Task: estimate the hybrid DFT (HSE06) result for Rb₃Na₂Gd₅O₁₀ (P1̄, triclinic).
Answer: computed Eg^dir 4.87 eV

Q: What does DFT (r2SCAN) give for LiLaTi2O6 (Pmmm)?
A: The magnetic moment is 0.0 μ_B/atom.